Computed values

## Al₂GaYO₆ [#155]
MACE-MPA-0 (machine-learned potential) results
remark: without LO-TO splitting
highest zone-center phonon: 746 cm⁻¹

## 4H-Ge, -2.4% biaxial strain in the (0001) plane
PET-OMat-S (machine-learned potential) results
remark: without LO-TO splitting
highest zone-center phonon: 292 cm⁻¹
measured: unstrained Ge (diamond, Fd-3m): highest zone-centre phonon 300.7 cm⁻¹ (single crystal, 298 K, Raman scattering)